Simulation summary

Compound & Symmetry & Case & Method & Remark & Result \\
\hline
amorphous SiO2 with 4.1 OH per nm² & - & reaction O-H* + SiMe3(OEt) → O-SiMe2(OEt)* + CH4 (first ligand exchange), 1.45 nm² cell & ωB97M-V//r2SCAN+rVV10 & r2SCAN+rVV10 missed its lab check on barriers; a higher saddle may lie on the way; one patch of a glass that a learned potential made; the saddle covers only part of the step & activation barrier (from the adsorbed state) 1.89 eV; transition-state energy (relative to the separated reactants) 0.79 eV; reverse barrier (from the adsorbed products) 2.65 eV; overall barrier (largest rise from any state to a later one, desorption included) 1.89 eV \\
hafnon (hafnium silicate) & - & fluorine interstitial, with the pure elements as reservoirs & r2SCAN with HSE06 band edges & a lower state may be missing; not checked against measurements & formation energy with Fermi level in mid gap -0.26 eV; most stable charge with Fermi level in mid gap -1 e \\
half-monolayer (2×1)-O structure on Mo(110), with O in threefold-coordinated hollows, after adsorbing F at an areal density of 14.3 × 10¹⁴ cm⁻² & - & 1.12 nm² cell & RPBE//r2SCAN+rVV10 & a rebuilt layer, which a real surface needn't reach; r2SCAN+rVV10 missed its lab check on level shifts & work function 6.36 eV; change in work function from the unmodified surface 1.46 eV \\
AlCl3 adsorbed on bare anatase TiO2(101) & - & coverage 0.86 per nm², intact & rev-vdW-DF2//r2SCAN+rVV10 & not checked against measurements & adsorption energy (against half a free Al2Cl6 molecule) -1.73 eV \\
substitutional P at the Ti site 3.8 Å below the Si/Ti-terminated Ti$_{5}$Si$_{3}$(0001) surface & - & - & rev-vdW-DF2 & this method missed its lab check on pure metals & substitution energy (P taken from gaseous PH3 minus 3/2 H2, Ti returned to solid Ti) 1.57 eV \\
amorphous InGaZnO4 of low density (4.75 g/cm³) & - & O atom (bonded to 2 Ga and 1 Zn; 3.62 Å from the defect) at interstitial H (charge -1; as a hydroxyl; nearest metals Zn at 2.6 Å, Zn at 2.6 Å, In at 2.7 Å, Ga at 2.8 Å and Ga at 3.1 Å) & r²SCAN & not checked against measurements; a learned potential made the glass; metals trap two of the electrons, and in HSE06 such forms are almost never as stable as charge +1; without the cell's charged background, about 0.2 eV higher per unit of positive charge; with the core hole its sign may differ & initial-state O 1s binding-energy shift (relative to its element's mean in the defect-free film) -0.30 eV; initial-state O 1s binding-energy shift (relative to the same atom without the defect) -0.12 eV \\
surface reaction COOH_ads → CO$_{2}$_ads + H_ads on RhAl(110), Al/Rh termination & - & - & harmonic transition-state theory on RPBE//rev-vdW-DF2 & - & log10 of the forward rate constant in s⁻¹ (200 °C) 2.5; log10 of the forward rate constant in s⁻¹ (300 °C) 4.4; log10 of the forward rate constant in s⁻¹ (400 °C) 5.7; log10 of the backward rate constant in s⁻¹ (300 °C, per site at unit coverages) 4.0 \\
4H-SiC & P63mc & Ni on C's site, 4H polytype, quasi-cubic (k) C site, neutral & r²SCAN & - & distance from Ni to Si (the 2 nearest Si) 2.05 Å; stretching force constant between Ni and Si (the 2 nearest Si) 17.1 eV/Å²; distance from Ni to Si (the 3rd to 4th nearest Si) 2.12 Å; stretching force constant between Ni and Si (the 3rd to 4th nearest Si) 11.8 eV/Å² \\
H2S adsorbed on diamond(111), with one H on each top C atom & - & coverage 1.14 per nm², intact & r2SCAN+rVV10 & - & shortest nonbonded distance from adsorbate S to surface H 2.82 Å; largest change in S-H bond length on adsorption 0.002 Å \\
Nb$_{2}$Te$_{3}$ & C2/m, #12 & r2SCAN structure, axes b < c < a & r2SCAN + Boltzmann transport with a constant relaxation time & this method missed its lab check on Hall coefficients for a constant mean free path; without dispersion, so weakly bound layers or chains may lie too far apart; the mean Hall coefficient's sign depends on the scattering that is assumed; so anisotropic that a polycrystal's value can lie far from the mean & ordinary weak-field Hall coefficient at 295 K (negative if electron-like) (averaged over directions) -0.939 ×10⁻¹⁰ m³/C \\
Si(100)-(2×1), with one H on each dimer atom & - & band of the Si-H stretch of SiH bonded to three Si (one mode per cell) at the reacting site before the step Si-H* + AlMe3 → Si-AlMe2* + CH4, 1.2 nm² cell & PBEsol & not checked against measurements & infrared intensity (per cell, field normal to the surface) 13 km/mol \\
wurtzite gallium nitride & - & defect pair of a fluorine interstitial and a hydrogen interstitial, charge +1, spin 1/2, about C1 symmetry, nucleus: F with 2 Ga at 1.88 to 1.91 Å and 1 N at 2.07 Å, part of the defect, 2.07 Å from the atom with the most spin & HSE06 & a lower, rearranged state exists; in a test radical the isotropic part was over 25% off the all-electron value & principal ¹⁹F hyperfine value (smallest in size) 346 MHz; principal ¹⁹F hyperfine value (middle in size) 350 MHz; principal ¹⁹F hyperfine value (largest in size) 881 MHz; core-polarization part of the isotropic ¹⁹F hyperfine coupling -118 MHz \\
tetragonal molybdenum monoboride & - & r2SCAN structure & r2SCAN + spin-orbit coupling + Boltzmann transport with a constant mean free path & the same calculation in r2SCAN missed its lab check & ordinary weak-field Hall coefficient at 295 K (negative if electron-like) (field along a) -1.44 ×10⁻¹⁰ m³/C; ordinary weak-field Hall coefficient at 295 K (negative if electron-like) (field along c) -0.754 ×10⁻¹⁰ m³/C; ordinary weak-field Hall coefficient at 295 K (negative if electron-like) (averaged over directions) -1.21 ×10⁻¹⁰ m³/C \\
layered hexagonal GaN (layers constrained to be planar) with 41.7% of the cations replaced by Sc atoms that fill adjacent basal planes one after another & - & stress-free, Ga28Sc20N48 cell & r2SCAN+rVV10 & - & lattice constant a 3.528 Å; lattice constant c 4.413 Å \\
the gas-phase dissociation B(vinyl)Cl2⁺ → B(vinyl)Cl⁺ + Cl & - & - & ωB97M-V//ωB97X-D3(BJ) & not checked against measurements & dissociation energy at 0 K 1.70 eV \\
CHCOH adsorbed on Co(0001) & - & - & detailed balance with unit sticking on rev-vdW-DF2 & this method missed its lab check on binding energies & log10 of the desorption rate constant in s⁻¹ (200 °C) -16.8; log10 of the desorption rate constant in s⁻¹ (300 °C) -10.8; log10 of the desorption rate constant in s⁻¹ (400 °C) -6.6 \\
an O vacancy with added F near the interface of amorphous Al2O3 on amorphous In3GaZn2O8 & - & 6.7 Å into the amorphous In3GaZn2O8 from interface 2 & HSE06 & one site in one model; the defect moves or rebonds away from this site; a lower structure may be missing; not checked against measurements & binding energy (positive if bound) relative to interstitial F 5.9 Å into the amorphous In3GaZn2O8 (Fermi level at the VBM of amorphous In3GaZn2O8) -0.32 eV; binding energy (positive if bound) relative to interstitial F 5.9 Å into the amorphous In3GaZn2O8 (Fermi level at mid-gap of amorphous In3GaZn2O8) -0.32 eV; binding energy (positive if bound) relative to interstitial F 5.9 Å into the amorphous In3GaZn2O8 (Fermi level at the CBM of amorphous In3GaZn2O8) -0.32 eV \\
the aqueous cleavage of the Si-O bond of Si(CH2SiH3)(OH)2-OSiH3 (a cluster model of a low-k film or a silane's monolayer) by HF & - & 3 further explicit waters, etchant at 1 mol/L, an alternative to the lowest path found, associative path & ωB97M-V/SMD//B3LYP-D4 & this method missed its lab check & Gibbs energy barrier at 25 °C (largest rise from the reactants or any minimum reached first) 67.1 kJ/mol \\
P2 adsorbed on Al-terminated Al3Ta(110) & - & - & rev-vdW-DF2 & - & net Bader charge on the adsorbate -2.48 e; work function change on adsorption (one adsorbate per 1.4 nm²) 0.26 eV; highest harmonic wavenumber of the adsorbate 383 cm-1 \\
HZO & Pc, #7 & copper on the hafnium site, polar orthorhombic phase, Hf and Zr in alternate (001) planes, charge -2, spin 1/2, about C1 symmetry, nucleus: Cu with 5 O at 1.99 to 2.21 Å, part of the defect and with the most spin & r2SCAN on HSE06 geometries & - & net spin on the atom (in its Voronoi cell) 0.690 electrons \\
gas-phase ligand-exchange reaction MoCl$_{5}$ + BH$_{3}$ → MoHCl$_{4}$ + BH$_{2}$Cl & - & - & CCSD(T)//ωB97X-D3(BJ) & not checked against measurements & reaction enthalpy at 298 K -42.0 kJ/mol \\
*AlH(CH$_{3}$)Br → *AlH(CH$_{3}$) + *Br on Al$_{3}$Ti(110) (Al-terminated) & - & - & harmonic transition-state theory on rev-vdW-DF2 & this method missed its lab check on barriers & log10 of the forward rate constant in s⁻¹ (200 °C) 11.4; log10 of the forward rate constant in s⁻¹ (300 °C) 11.6; log10 of the forward rate constant in s⁻¹ (400 °C) 11.7; log10 of the backward rate constant in s⁻¹ (300 °C, per site at unit coverages) 12.6; log10 of the reaction probability per collision from the gas (300 °C) 0.0 \\
polar orthorhombic (Pca21) Hf0.5Zr0.5O2 with Yb on 12.5% of the cation sites and compensating vacancies on 3.12% of the O sites & - & stress-free, one quasi-random Hf14Zr14Yb4O62 cell & LDA & - & mean static permittivity (at fixed strain) 25.0; static permittivity along the long axis a (at fixed strain) 20.7; static permittivity along b (at fixed strain) 24.8; static permittivity along the polar axis c (at fixed strain) 29.3 \\
clean copper (111) surface & - & reaction [C8H17S]* + Ru(EtCp)2 → EtCp* + [C8H17S]Ru(EtCp) (Ru(EtCp)2 = bis(ethylcyclopentadienyl)ruthenium) at a full inhibitor layer of 1-octanethiol (bound by OctSH → C8H17S* + ½ H2; 6.1 per nm²), less one molecule per cell,, 1.48 nm² cell, gas at 10 Pa & transition-state theory on rev-vdW-DF2//r2SCAN+rVV10 & not checked against measurements; a higher saddle may lie on the way; an inhibitor lifts off the surface, over an unknown barrier; from a constrained structure, not a true saddle; includes a rearrangement of the surface; the top may be a constrained point on the way into the layer; with estimated vibrations & Arrhenius activation energy of the reaction from the adsorbed state (250 °C) 2.71 eV; log10 of the rate constant of the reaction from the adsorbed state in s⁻¹ (250 °C) -12.3; log10 of the reaction probability per collision (250 °C) -31.6 \\
Hf$_{0.5}$Zr$_{0.5}$O$_{2}$ in space group Pca2₁ (No. 29) & - & (001) film at +3% biaxial strain, one quasi-random Hf16Zr16O64 cell, single domain, axis 1 the long one and 3 along the polarization as counted from fluorite & LDA & not checked against measurements & elastic constant C11 250 GPa; elastic constant C22 364 GPa; elastic constant C33 334 GPa; elastic constant C23 107 GPa; elastic constant C13 74 GPa; elastic constant C12 69 GPa \\
Al$_{2}$O$_{3}$ on Si(001) with an interfacial SiO$_{2}$ layer & - & mean line of the regular O atoms inside the amorphous Al2O3 in a stack & PBEsol ΔSCF on HSE06 geometries & one small model of the interface; includes this model's interface dipole & core-level O 1s binding energy (from the valence band maximum of Si, calibrated to one measured line) 532.10 eV \\
adsorbate-free Ir(111) & - & Cl atom (in AlCl2; bonded to Al) of the adsorbed product of the step AlCl3 → AlCl2* + Cl*, coverage 0.98 per nm² & PBEsol ΔSCF on r2SCAN+rVV10 geometries & not checked against measurements; the product may have lower forms & core-level Cl 2p3/2 binding-energy shift (relative to Cl bonded to Al in gaseous AlCl3, after adding the adsorbate-free surface's work function) -2.47 eV \\
amorphous Ga2O3 & - & O atom (bonded to 4 Ga at 1.94 to 2.30 Å), defect-free, quenched sample 1 & r²SCAN & such values missed their lab check; a learned potential made the glass & quadrupole coupling C_Q of ¹⁷O -3.56 MHz; field-gradient asymmetry η 0.82 \\
Hf-substituted perovskite BaTiO$_{3}$ (4 Hf on Ti sites per 8 formula units) & - & one quasi-random cell, stress-free, space group Cc, pseudocubic axes a ≤ b ≤ c, single domain at 0 K and fixed strain & LDA & the same calculation in r2SCAN+rVV10 missed its lab check; the cell is polar, so this may be a frozen ferroelectric's response & permittivity between fields of ±1 MV/cm (along c) 57.5; polarization induced by 1 MV/cm (along c, in the stiffer sense) 4.70 μC/cm²; energy density stored at 1 MV/cm (along c, in the stiffer sense) 2.26 J/cm³; polarization induced by 1 MV/cm (along c, in the softer sense) 5.30 μC/cm²; energy density stored at 1 MV/cm (along c, in the softer sense) 2.64 J/cm³ \\
substitutional fluorine impurity (F_O) in amorphous In-Ga-Zn-O of composition In:Ga:Zn = 5:1:6 & - & at an O site originally bonded to Ga at 1.84 Å, In at 2.06 Å, In at 2.16 Å, Fermi level at the conduction band minimum, against ½F2 and ½O2 & HSE06 (relaxed in HSE06) & a learned potential made the glass; not checked against measurements; one site in one model; includes a lasting rearrangement of the glass & formation energy (charge +1) -0.89 eV; formation energy (charge -1) 0.69 eV \\
amorphous In-Ga mixed oxide with a molar In-to-Ga ratio of 1:1 & - & Ga atom (bonded to 4 O; 2.88 Å from the defect) at an O vacancy holding one H (charge -1; as H on metal; the missing O was bonded to 1 In and 2 Ga; nearest metals In at 1.5 Å, Ga at 1.7 Å, Ga at 2.7 Å, Ga at 3.5 Å and In at 3.7 Å) & LAK on r2SCAN geometries & such values missed their lab check; a learned potential made the glass; metals trap two of the electrons, and in HSE06 such forms are almost never as stable as charge +1 & quadrupole coupling C_Q of ⁷¹Ga 31.2 MHz \\
hydroxylated rutile SnO2(110), with 4.7 terminal OH and 4.7 bridging OH per nm², after adsorbing 4.7 HF per nm² & - & 1.29 nm² cell & r2SCAN+rVV10 & sensitive to the slab's thickness & shift of the vacuum level from the unmodified surface (against the potential deep in the slab) -0.14 eV \\